We ran DFT-HSE06 on HfRuRhGa in F-43m ((001) plane strained biaxially by +4.5%, remaining dimensions unchanged) and found that its lowest optical phonon frequency at Γ (imaginary shown as negative) is 138.8 cm⁻¹.
When RbLiGeF6 in P312 is calculated with DFT-r2SCAN, the lowest optical phonon frequency at Γ (imaginary shown as negative) is 66.17 cm⁻¹, the mean clamped-ion dielectric constant is 1.866, the polarization-averaged long-wavelength refractive index is 1.366 and the linear birefringence (e-ray index minus o-ray index) is -0.003.
We ran DFT-PBEsol on MgLuAu2Zn2 in P-3m1 and found that its lowest optical phonon frequency at Γ (imaginary shown as negative) is 57.75 cm⁻¹.
We ran DFT-PBEsol on Zn3GaAlO6 in R3m and found that its lowest optical phonon frequency at Γ (imaginary shown as negative) is 59.30 cm⁻¹, its mean clamped-ion dielectric constant is 4.306 and its polarization-averaged long-wavelength refractive index is 2.075.
When lead tetrachloride in I-42m (at 6 GPa) is calculated with PBEsol+D3(BJ), the lowest optical phonon frequency at Γ (imaginary shown as negative) is 51.54 cm⁻¹.
We ran DFT-HSE06 on MoCu4Al3 in P4/mmm (at the lattice parameters of MoRu4Al3) and found that its lowest optical phonon frequency at Γ (imaginary shown as negative) is 15.57 cm⁻¹.
When CsYSe2 in R3m is calculated with PET-OMat-S (machine-learned potential), the lowest optical phonon frequency at Γ (imaginary shown as negative) is 52.25 cm⁻¹.
When Cu3PSe4 in P-43m is calculated with DFT-HSE06, the lowest optical phonon frequency at Γ (imaginary shown as negative) is 48.20 cm⁻¹.
We ran PET-MAD-S 1.6 (machine-learned potential) on GaAl4As5 in Imm2 and found that its lowest optical phonon frequency at Γ (imaginary shown as negative) is 69.65 cm⁻¹, its Tr(κL)/3 at 300 K is 42.32 W/m-K and its isotopically pure lattice thermal conductivity κ_pure at 300 K, averaged over x, y and z is 42.75 W/m-K.
We ran DFT-PBEsol on AuMgBi in P3m1 and found that its lowest optical phonon frequency at Γ (imaginary shown as negative) is 41.04 cm⁻¹.
When ZrPt3B in Pm-3m is calculated with DFT (LDA), the lowest optical phonon frequency at Γ (imaginary shown as negative) is -123.3 cm⁻¹.
We ran DFT-PBEsol on wurtzite HgS in P63mc and found that its lowest optical phonon frequency at Γ (imaginary shown as negative) is 24.51 cm⁻¹ and its κL along the c axis at 300 K is 1.951 W/m-K.
When Ta2FeCoPt4 in Cmmm is calculated with DFT-PBEsol, the lowest optical phonon frequency at Γ (imaginary shown as negative) is 76.92 cm⁻¹.
When Ga3Al2As3P2 in Cm ([001], [010] shear strain component = +1.5%) is calculated with DFT-HSE06, the lowest optical phonon frequency at Γ (imaginary shown as negative) is 74.72 cm⁻¹.
When Li2Ga2SeTe3 in C2 is calculated with DFT-r2SCAN, the lowest optical phonon frequency at Γ (imaginary shown as negative) is 55.89 cm⁻¹, the mean clamped-ion dielectric constant is 6.396 and the polarization-averaged long-wavelength refractive index is 2.529.
We ran r²SCAN+D3(BJ) on TiPtSe3Te in P3m1 (on the lattice of HfPtSe3Te) and found that its lowest optical phonon frequency at Γ (imaginary shown as negative) is 19.66 cm⁻¹.
When lanthanum ditelluride in C2/m (uniaxial [100] strain of +0.75%) is calculated with DFT-PBEsol, the lowest optical phonon frequency at Γ (imaginary shown as negative) is 39.14 cm⁻¹.
When lithium fluorosulfonate in C2/m (-1.5% (001) biaxial strain) is calculated with CHGNet 0.3.0+D3(BJ) (machine-learned potential), the lowest optical phonon frequency at Γ (imaginary shown as negative) is 54.85 cm⁻¹.
When A15 vanadium-gallium ([110], [001] shear strain component = +1.8%) is calculated with DFT-PBEsol, the lowest optical phonon frequency at Γ (imaginary shown as negative) is 86.81 cm⁻¹.
When CdAlSiN3 in P21 is calculated with SevenNet-0 (machine-learned potential), the lowest optical phonon frequency at Γ (imaginary shown as negative) is 105.4 cm⁻¹.
We ran DFT-r2SCAN on titanium arsenide in P-6m2 and found that its lowest optical phonon frequency at Γ (imaginary shown as negative) is 252.0 cm⁻¹.
We ran r²SCAN+D3(BJ) on In5GaSe3S3 in P3m1 (+0.75% (0001) biaxial strain) and found that its lowest optical phonon frequency at Γ (imaginary shown as negative) is 15.83 cm⁻¹.
When BeGeN2 in I-42d is calculated with DFT-PBEsol, the lowest optical phonon frequency at Γ (imaginary shown as negative) is 256.0 cm⁻¹, the mean clamped-ion dielectric constant is 5.319, the polarization-averaged long-wavelength refractive index is 2.306 and the linear birefringence (e-ray index minus o-ray index) is 0.018.
Experiment gives unstrained YOF (tetragonal, P4/nmm) a refractive index of 1.728 (at 589 nm, middle principal value). When tetragonal yttrium oxyfluoride ([110], [001] shear strain component = +3%) is calculated with DFT-PBEsol, the lowest optical phonon frequency at Γ (imaginary shown as negative) is 127.9 cm⁻¹, the mean clamped-ion dielectric constant is 3.453 and the polarization-averaged long-wavelength refractive index is 1.858.
We ran DFT-HSE06 on gallium vanadate in I41/a (remark: doubtful: it relaxed to a cell whose proportions differ from the given one's by over 8%) and found that its lowest optical phonon frequency at Γ (imaginary shown as negative) is 41.72 cm⁻¹.
When Sc2Ni2Ga in Immm (on the lattice of Sc2Ni2Si) is calculated with DFT-PBEsol, the lowest optical phonon frequency at Γ (imaginary shown as negative) is 105.7 cm⁻¹.
When Ca3SeC3 in P-6m2 is calculated with DFT-r2SCAN, the lowest optical phonon frequency at Γ (imaginary shown as negative) is 88.63 cm⁻¹.
When Sr2PdCu in R3m (-1% (11-20) biaxial strain) is calculated with CHGNet 0.3.0 (machine-learned potential), the lowest optical phonon frequency at Γ (imaginary shown as negative) is 48.20 cm⁻¹.
When InGa2P3 in Cmc21 is calculated with DFT-PBEsol, the lowest optical phonon frequency at Γ (imaginary shown as negative) is 51.21 cm⁻¹.
When ZrRuRhGa in F-43m (+2.25% shear strain between [110] and [001]) is calculated with DFT-r2SCAN, the lowest optical phonon frequency at Γ (imaginary shown as negative) is 170.6 cm⁻¹.
When Al4NP2As in Pmm2 (-1% uniaxial strain along [001]) is calculated with DFT-r2SCAN, the lowest optical phonon frequency at Γ (imaginary shown as negative) is 103.2 cm⁻¹.
When TaNb3CN in Cm is calculated with DFT-PBEsol, the lowest optical phonon frequency at Γ (imaginary shown as negative) is 136.7 cm⁻¹.